First-principles data

## hexagonal GeSb<sub>4</sub>Te<sub>7</sub> (No. 164), platinum at the antimony position (site 1 of 2), 1/16 substitution
PET-OMat-S (machine-learned potential) results
remark: doubtful: it includes the strain energy of another functional's geometry
substitution energy: 0.26 eV

## reidite (O<sub>4</sub>SiZr), iron at the silicon position, 1/8 substitution
PBEsol results
substitution energy: 5.63 eV

## cubic InN, bromine at the nitrogen position, 1/16 substitution
optB86b-vdW results
remark: doubtful: it includes the strain energy of another functional's geometry
substitution energy: 0.88 eV

## Sn3PtS4Se4 (P3m1), Ga substituting for Sn (site 1 of 3), 1 in 9
PET-MAD-S 1.6 (machine-learned potential) results
remark: doubtful: it includes the strain energy of another functional's geometry
substitution energy: 0.39 eV

## rhombohedral Cl<sub>2</sub>KTl (No. 160), rubidium at the potassium position, 1/7 substitution
PBEsol results
substitution energy: 0.05 eV

## TaRhCo4 (F-43m), Mo substituting for Ta, 1 in 4
r2SCAN results
remark: doubtful
substitution energy: 1.05 eV

## RaCdSbF (P4/nmm), As substituting for Sb, 1 in 8
r2SCAN+rVV10+SOC results
substitution energy: -0.16 eV

## orthorhombic Ba<sub>2</sub>P (No. 64), sulfur at the phosphorus position, 1/8 substitution
SCAN+rVV10 results
remark: doubtful: it includes the strain energy of another functional's geometry
substitution energy: -1.73 eV

## orthorhombic Al<sub>4</sub>Ni<sub>3</sub>Ru (No. 65), gold at the ruthenium position, 1/4 substitution
r2SCAN+SOC results
remark: doubtful: it includes the strain energy of another functional's geometry
substitution energy: 1.26 eV

## monoclinic Bi<sub>4</sub>GeS<sub>7</sub> (No. 8), antimony at the bismuth position (site 2 of 4), 1/12 substitution
LDA results
remark: doubtful: it includes the strain energy of another functional's geometry
substitution energy: 0.32 eV

## Ba2Au4Sn3Sb (C222), Cs substituting for Ba, 1 in 6
PBEsol results
substitution energy: 1.98 eV

## orthorhombic Br<sub>2</sub>IZr (No. 38), chlorine at the iodine position, 1/8 substitution
HSE06+D3(BJ) results
substitution energy: -0.72 eV